Simulation summary

r2SCAN with spin-orbit coupling, by independent particles and with the shift to G0W0's gap, where absorption reaches 1 per μm predicts that CaBi2MgCdI2Br10 (C2) (gap: G0W0, wavelength: 589, thickness: 500) (remark: by direct transitions alone, 0.14 eV above the indirect gap) has a photon energy at α = 1 × 10⁴ cm⁻¹ including spin-orbit coupling (SOC) of 3.35 eV.